Simulation summary

| Compound | Space group | Case | Theory | Remark | Result |
|---|---|---|---|---|---|
| Bi3O4F | R-3m | holes in the valence band | HSE06 with spin–orbit coupling | - | Seebeck coefficient at 300 K (doping 1e+18 per cm³) 725 μV/K; Seebeck coefficient at 300 K (doping 1e+19 per cm³) 527 μV/K; Seebeck coefficient at 300 K (doping 1e+20 per cm³) 331 μV/K; Seebeck coefficient at 300 K (doping 1e+21 per cm³) 149 μV/K |
| In2SiTe6 | C2/c | holes | r2SCAN with spin–orbit coupling | The undoped crystal's own electrons and holes change the coefficient by 10 μV/K or more up to 10¹⁹ per cm³ at 900 K, and the second set's often at heavier doping and lower temperature too. Those values, of which some even have their sign reversed, hang on the gap, and on giving electrons and holes the same relaxation time. r2SCAN usually makes a gap too narrow. HSE06 gives these bands a gap of 1.22 eV | Seebeck coefficient at 300 K (doping 1e+18 per cm³) 604 μV/K; Seebeck coefficient at 300 K (doping 1e+19 per cm³) 407 μV/K; Seebeck coefficient at 300 K (doping 1e+20 per cm³) 219 μV/K; Seebeck coefficient at 300 K (doping 1e+21 per cm³) 65 μV/K |
| La5GaSe8 | I-4 | electrons as charge carriers | r2SCAN with spin–orbit coupling | - | Seebeck coefficient at 300 K (doping 1e+18 per cm³) -453 μV/K; Seebeck coefficient at 300 K (doping 1e+19 per cm³) -260 μV/K; Seebeck coefficient at 300 K (doping 1e+20 per cm³) -102 μV/K; Seebeck coefficient at 300 K (doping 1e+21 per cm³) -62 μV/K |
| BaSn(BO3)2 | R-3 | electrons as charge carriers | r2SCAN with spin–orbit coupling | - | Seebeck coefficient at 300 K (doping 1e+18 per cm³) -451 μV/K; Seebeck coefficient at 300 K (doping 1e+19 per cm³) -257 μV/K; Seebeck coefficient at 300 K (doping 1e+20 per cm³) -98 μV/K; Seebeck coefficient at 300 K (doping 1e+21 per cm³) -31 μV/K |
| ZnInGaSe2S2 | P1 | electrons as charge carriers | HSE06 with spin–orbit coupling | - | Seebeck coefficient at 300 K (doping 1e+18 per cm³) -291 μV/K; Seebeck coefficient at 300 K (doping 1e+19 per cm³) -119 μV/K; Seebeck coefficient at 300 K (doping 1e+20 per cm³) -31 μV/K |
| Sr4Ta2O9 | P63/m | electrons as charge carriers | HSE06 with spin–orbit coupling | - | Seebeck coefficient at 300 K (doping 1e+18 per cm³) -462 μV/K; Seebeck coefficient at 300 K (doping 1e+19 per cm³) -268 μV/K; Seebeck coefficient at 300 K (doping 1e+20 per cm³) -104 μV/K; Seebeck coefficient at 300 K (doping 1e+21 per cm³) -28 μV/K |
| AgScV2O7 | C2 | electrons | HSE06 with spin–orbit coupling | - | Seebeck coefficient at 300 K (doping 1e+18 per cm³) -673 μV/K; Seebeck coefficient at 300 K (doping 1e+19 per cm³) -475 μV/K; Seebeck coefficient at 300 K (doping 1e+20 per cm³) -280 μV/K; Seebeck coefficient at 300 K (doping 1e+21 per cm³) -108 μV/K |
| HgGaSbTe | R3m | electrons as charge carriers | HSE06 with spin–orbit coupling | - | Seebeck coefficient at 300 K (doping 1e+18 per cm³) -93 μV/K; Seebeck coefficient at 300 K (doping 1e+19 per cm³) -36 μV/K |
| Zn4Te3Se | P-43m | holes | HSE06 with spin–orbit coupling | - | Seebeck coefficient at 300 K (doping 1e+18 per cm³) 460 μV/K; Seebeck coefficient at 300 K (doping 1e+19 per cm³) 266 μV/K; Seebeck coefficient at 300 K (doping 1e+20 per cm³) 103 μV/K; Seebeck coefficient at 300 K (doping 1e+21 per cm³) 30 μV/K |
| anti-Ruddlesden–Popper Ca4Bi2O | - | holes in the valence band | HSE06 with spin–orbit coupling | - | Seebeck coefficient at 300 K (doping 1e+18 per cm³) 377 μV/K; Seebeck coefficient at 300 K (doping 1e+19 per cm³) 192 μV/K; Seebeck coefficient at 300 K (doping 1e+20 per cm³) 61 μV/K |
| HP2-silicon disulfide | - | electrons as charge carriers | HSE06 with spin–orbit coupling | - | Seebeck coefficient at 300 K (doping 1e+18 per cm³) -538 μV/K; Seebeck coefficient at 300 K (doping 1e+19 per cm³) -340 μV/K; Seebeck coefficient at 300 K (doping 1e+20 per cm³) -150 μV/K; Seebeck coefficient at 300 K (doping 1e+21 per cm³) -27 μV/K |
| pseudobrookite-type Ga2TiO5 | - | electrons as charge carriers | HSE06 with spin–orbit coupling | - | Seebeck coefficient at 300 K (doping 1e+18 per cm³) -547 μV/K; Seebeck coefficient at 300 K (doping 1e+19 per cm³) -350 μV/K; Seebeck coefficient at 300 K (doping 1e+20 per cm³) -166 μV/K; Seebeck coefficient at 300 K (doping 1e+21 per cm³) -60 μV/K |
| Ba5Sb4 | Cmce | holes in the valence band | HSE06 with spin–orbit coupling | - | Seebeck coefficient at 300 K (doping 1e+18 per cm³) 469 μV/K; Seebeck coefficient at 300 K (doping 1e+19 per cm³) 276 μV/K; Seebeck coefficient at 300 K (doping 1e+20 per cm³) 112 μV/K; Seebeck coefficient at 300 K (doping 1e+21 per cm³) 1 μV/K |
| Ba(SCN)Cl | P21/m | holes in the valence band | HSE06 with spin–orbit coupling | - | Seebeck coefficient at 300 K (doping 1e+18 per cm³) 660 μV/K; Seebeck coefficient at 300 K (doping 1e+19 per cm³) 462 μV/K; Seebeck coefficient at 300 K (doping 1e+20 per cm³) 269 μV/K; Seebeck coefficient at 300 K (doping 1e+21 per cm³) 120 μV/K |
| barium zinc niobate | P-3m1 | holes in the valence band | r2SCAN with spin–orbit coupling | - | Seebeck coefficient at 300 K (doping 1e+18 per cm³) 729 μV/K; Seebeck coefficient at 300 K (doping 1e+19 per cm³) 532 μV/K; Seebeck coefficient at 300 K (doping 1e+20 per cm³) 341 μV/K; Seebeck coefficient at 300 K (doping 1e+21 per cm³) 178 μV/K |
| Cd2OSe | I-42d | electrons as charge carriers | HSE06 with spin–orbit coupling | - | Seebeck coefficient at 300 K (doping 1e+18 per cm³) -215 μV/K; Seebeck coefficient at 300 K (doping 1e+19 per cm³) -73 μV/K |